{"compound": "Na4AuCoO5", "space_group": "#63", "system": "neutral vacant Na site (4-fold site), 44-atom host supercell", "method": "DFT (r2SCAN)", "total spin moment m_s of the cell [μB]": 17, "maximum atom-resolved spin moment [μB]": 2.941}
{"compound": "TaGe2", "space_group": "#153", "method": "SG4", "remark": "doubtful: the average over energy may be far from the value at the Fermi level itself, and can even change the other way", "density of states within about 0.4 eV of the Fermi energy [states/eV per atom]": 0.320}
{"compound": "RbBS2(11-20) surface", "space_group": "#167", "system": "7.9 Å thick", "method": "DFT (r2SCAN)", "E_vac − E_VBM [eV]": 4.17}
{"compound": "CaNiO3", "space_group": "#167", "system": "substitutional Y on the Ca site, substitution level 1/8", "method": "DFT-LDA", "remark": "doubtful: it includes the strain energy of another functional's geometry", "substitution energy [eV]": -3.83}